Calculated properties

Hf2InN [P63/mmc], interstitial S / r²SCAN (remark: with one N atom pushed out of its site, with the framework broken) / S binding energy (one added atom): -1.41 eV
Ni6Zn2B [Fm-3m] / GGA-PBEsol / net magnetization: 0.00 Bohr magnetons per atom